CaBe₂Ge₂ [P4/nmm, #129], cell and coordinates from the r²SCAN meta-GGA / LAK / product ρλ of resistivity and mean free path (constant mean free path, along a): 15.3 ×10⁻¹⁶ Ω m² / product ρλ of resistivity and mean free path (constant mean free path, along c): 112 ×10⁻¹⁶ Ω m² / product ρλ of resistivity and mean free path (constant mean free path, from the conductivity's mean over directions): 21.5 ×10⁻¹⁶ Ω m²
aqueous conversion of [Ba(H2O)9]²⁺ (capped square antiprismatic, singlet) to [Ba(H2O)7]²⁺ (capped trigonal prismatic, singlet), water in the balanced reaction taken as liquid / r²SCAN-D4/SMD//B3LYP-D4 with no outer waters (remark: not checked against measurements) / standard Gibbs energy change at 25 °C: 4.3 kJ/mol
glassy Si₃N₄, reaction Si-N + H2S → Si-SH + H-N of one molecule with one Si-N bond, one bond chosen for a low-lying TS, d(Si–N) = 1.82 Å, ∠Si–N–Si = 90° and 134° from this bond, 4 N on the attacked Si, 3 Si on the leaving N / transition-state theory on r²SCAN+rVV10 (remark: not checked against measurements; a learned potential made the glass; other bonds change too; may be several orders of magnitude too high; the highest of 2 saddles; no tunnelling or back reaction) / log10 of the rate per bond in s⁻¹ (in equilibrium with the gas at 1 bar, 25 °C): -52.7
amorphous SiO₂ with 4.1 OH/nm², tetrakis(dimethylamido)hafnium adsorbed on a full inhibitor layer of butyl(dimethylamino)dimethylsilane (bound by SiMe2(nBu)(NMe2) + H* → SiC6H15* + C2H7N; 2.1 per nm²), supercell area of 1.45 nm² / r²SCAN+rVV10 (remark: one patch of a glass that a learned potential made; the slab has a lower form) / shortest distance from the molecule's H to the surface's O: 2.32 Å / height of the precursor's Hf above the undisturbed layer's top heavy atom: 0.4 Å / net Bader charge of the adsorbed molecule: 0.02 e